DFT results

HCOOH(ads) → CHOH(ads) + O(ads) on the Ru(10-11) surface by r²SCAN+rVV10//rev-vdW-DF2 (remark: the same calculation in rev-vdW-DF2 missed its lab check) => ETS − EIS, with the adsorbed reactant as initial state 0.64 eV, energy of the activated complex relative to the reactant in the gas phase -0.71 eV
the reaction OCHCHCO* → OCCHCO* + H* on Co(0001) by RPBE//rev-vdW-DF2 => ETS − EIS, with the adsorbed reactant as initial state 0.26 eV, energy of the activated complex relative to the reactant in the gas phase -0.18 eV
MoBr4(ads) → MoBr3(ads) + Br(ads) on Si-terminated tetragonal MoSi2(112) by RPBE//rev-vdW-DF2 (remark: it probably has a faster way to split; the top lies below the separated reactants or products) => ETS − EIS, with the adsorbed reactant as initial state -0.04 eV, energy of the activated complex relative to the reactant in the gas phase -1.41 eV
CH3CHCH2(ads) → CH2CHCH2(ads) + H(ads) on the Rh(211) surface by optB88-vdW//rev-vdW-DF2 (remark: the same calculation in rev-vdW-DF2 missed its lab check) => ETS − EIS, with the adsorbed reactant as initial state 0.23 eV, energy of the activated complex relative to the reactant in the gas phase -1.41 eV
reaction MoCp(CO)* → Mo(CO)* + (Cp)* on Mo(111) by optB88-vdW//rev-vdW-DF2 (remark: the same calculation in rev-vdW-DF2 missed its lab check) => ETS − EIS, with the adsorbed reactant as initial state 0.76 eV
splitting of chemisorbed CH2NH into adsorbed CH2N and a hydrogen adatom on Si-terminated C54-type TiSi2(111) by rev-vdW-DF2 (remark: this method missed its lab check) => ETS − EIS, with the adsorbed reactant as initial state 1.27 eV, energy of the activated complex relative to the reactant in the gas phase -0.50 eV
dissociation of adsorbed C6H6 into adsorbed cyclo[CCHCHCHCHCH] and adsorbed H on Ir(111) by r²SCAN+rVV10//rev-vdW-DF2 (remark: the same calculation in rev-vdW-DF2 missed its lab check) => ETS − EIS, with the adsorbed reactant as initial state 1.16 eV, energy of the activated complex relative to the reactant in the gas phase -1.57 eV
formation of RhCl2* and CH3CH(CH2)CH3* from Rh(CH3CH(CH2)CH3)Cl2* on RhAl(110) terminated by both Al and Rh atoms by r²SCAN+rVV10//rev-vdW-DF2 (remark: the same calculation in rev-vdW-DF2 missed its lab check) => ETS − EIS, with the adsorbed reactant as initial state 0.81 eV
Me-amd* + SiH2* formation from SiH2N(C(CH3)(NCH3))(CH3)* on (111)-oriented, Si-terminated CoSi2, Me-amd: N,N'-dimethylacetamidinate by optB88-vdW//rev-vdW-DF2 (remark: the same calculation in rev-vdW-DF2 missed its lab check) => ETS − EIS, with the adsorbed reactant as initial state 0.81 eV
the reaction Ni(tmeda)Cl2* → Ni(CH3N(CH3)CH2CHN(CH3)CH3)Cl2* + H* on Al/Ni-terminated NiAl(110) precovered with 12.2 Al per nm², 1.64 nm² cell, tmeda: tetramethylethylenediamine by r²SCAN+rVV10//rev-vdW-DF2 (remark: the same calculation in rev-vdW-DF2 missed its lab check on clean surfaces' barriers; an adsorbed state may be short-lived; it may split as it lands; the surface itself rearranges; only an estimate, as no saddle converged; may be bound too weakly, as this method favours another spin) => ETS − EIS, with the adsorbed reactant as initial state 1.36 eV
reaction SiCl* → Cl* + Si* on Sc/Si-terminated ScSi(010) (axes c < a < b) by r²SCAN+rVV10//rev-vdW-DF2 (remark: the same calculation in rev-vdW-DF2 missed its lab check; a bond is so stretched that an adsorbate may be little more than its pieces; the top lies below the separated reactants or products) => ETS − EIS, with the adsorbed reactant as initial state -0.02 eV
AlCl3I(ads) → AlCl3(ads) + I(ads) on Al-terminated θ-phase CuAl2(001) by rev-vdW-DF2 (remark: this method missed its lab check) => ETS − EIS, with the adsorbed reactant as initial state 0.01 eV
dissociation of adsorbed NH2 into NH* and H* on Si-terminated TaSi2(10-12) by rev-vdW-DF2 (remark: this method missed its lab check; the surface itself rearranges) => ETS − EIS, with the adsorbed reactant as initial state 1.28 eV
surface dissociation step Ti(CH3)* + * → Ti(CH2)* + H* on N/Ti-terminated TiN(100) by RPBE//rev-vdW-DF2 (remark: the program warned about an electronic state; the barrier may be too low, as DFT didn't follow the whole path; the top lies below the separated reactants or products) => ETS − EIS, with the adsorbed reactant as initial state 0.64 eV
the reaction CoCp(CO)2* → CoCp(CO)* + CO* on Co/Si-terminated CoSi(100) by optB88-vdW//rev-vdW-DF2 (remark: the same calculation in rev-vdW-DF2 missed its lab check) => ETS − EIS, with the adsorbed reactant as initial state 0.36 eV, energy of the activated complex relative to the reactant in the gas phase -1.91 eV
the reaction cyclo[C(CH2CH3)(SiI)CHCHCHCH]* → cyclo[C(CH2CH3)(Si)CHCHCHCH]* + I* on Ni/Si-terminated NiSi(111) by r²SCAN+rVV10//rev-vdW-DF2 (remark: the same calculation in rev-vdW-DF2 missed its lab check; the saddle has no imaginary mode on a rigid slab; the surface itself rearranges; the barrier may be too low, as DFT didn't follow the whole path) => ETS − EIS, with the adsorbed reactant as initial state 0.28 eV
HCHO(ads) → CH2(ads) + O(ads) on the Cu(111) surface by r²SCAN+rVV10//rev-vdW-DF2 (remark: the same calculation in rev-vdW-DF2 missed its lab check) => ETS − EIS, with the adsorbed reactant as initial state 1.19 eV, energy of the activated complex relative to the reactant in the gas phase 0.59 eV
the reaction cyclo[CH2CH2CHCHCH]* → CpH* + H* on Al/Co-terminated CoAl(110) by RPBE//rev-vdW-DF2 => ETS − EIS, with the adsorbed reactant as initial state 0.52 eV